r2SCAN+rVV10 gives Mo3Ru3AgAl (Pmm2) (+4.5% shear strain between [010] and [001]) a DOS within ~0.2 eV of EF of 0.884 states/eV per atom, a strain energy per atom of 4.743 meV/atom and a shear stress τ of 2.216 GPa.